Calculated properties

| Crystal | Space group | Functional | Result |
|---|---|---|---|
| MgZn3Si4As8 | #1 | r²SCAN | lowest optical-branch frequency at the BZ center (negative for an imaginary mode) 63.43 cm-1 |
| Ba2Zn2OSe2F2 | #139 | r²SCAN | lowest optical-branch frequency at the BZ center (negative for an imaginary mode) 35.36 cm-1; mean electronic dielectric constant ε∞ 4.822; directionally averaged long-wavelength refractive index 2.196; birefringence (ne − no) -0.218 |